DFT (PBE) predicts that hexagonal TaPbS₂ [P6₃/mmc] (-2.4% biaxial strain in the (0001) plane) has an a of 3.291 angstrom, a unit cell dimension c of 18.13 angstrom, a density of 8.833 g/cc, an avg. NN distance rNN of 2.591 angstrom, a shortest bond length from S to its first coordination sphere of 2.470 angstrom and a maximum distance from S to its first-shell neighbors of 2.470 angstrom. When unstrained TaPbS2 (hexagonal, P63/mmc) is measured, a = 3.3 Å. optB88-vdW predicts that cubic Y₄PN₃ [Pm3̄m] has a bulk modulus of 129 GPa.